| Crystal | Space group | Case | Theory | Remark | Result |
|---|---|---|---|---|---|
| Be2 S2 Se3 Te1 Zn4 | C2, no. 5 | - | HSE06 hybrid DFT | doubtful: it includes the strain energy of another functional's geometry | energy of mixing from BeZn2SSe2 and BeZn2STe2 in the Imm2 structure 9.161 meV/atom |
| Al2 Sr1 Zn2 | I4/mmm, no. 139 | - | MS-PBEl | - | density of states within about 0.2 eV of the Fermi level 0.354 states/eV per atom |
| Na1 Pt2 Se3 | R-3m, no. 166 | - | GGA-PBEsol | - | hole mass (harmonic mean over directions) 0.641 m_e; shear modulus (Hill average) 13.96 GPa; Young's modulus (Hill average) 36.96 GPa; elastic constant C11 87.62 GPa; elastic constant C12 31.12 GPa |
| Cu1 Ni1 Si2 Zr1 | I-4m2, no. 119 | +1.2% uniaxial strain along [100] | r2SCAN meta-GGA | - | lattice constant c 9.874 Å; density 6.427 g/cm³; mean distance to the nearest neighbour 2.410 Å; shortest distance from Si to its first shell of neighbours 2.287 Å; longest distance from Si to its first shell of neighbours 2.311 Å; mean transverse strain -0.335 % |
| MgSnO3 | Pm-3m | - | GGA-PBEsol | without LO-TO splitting | highest zone-center phonon 783 cm⁻¹ |
| Ba2 Si6 Sr1 | R-3, no. 148 | - | DFT-LDA | - | formation energy -0.43 eV per atom |
| HfTi5N6 | P-6m2 | - | r2SCAN meta-GGA | - | density 7.048 g/cm³; mean distance to the nearest neighbour 2.139 Å; lattice constant a 2.968 Å; lattice constant c 15.49 Å; mean distance from the Ti site to its 6 nearest neighbours 2.134 Å |
| Sc2AlN3 | C2/m | - | PET-OMAD-S (machine-learned potential) | - | lowest optical phonon at the zone centre (negative if imaginary) 162.5 cm⁻¹ |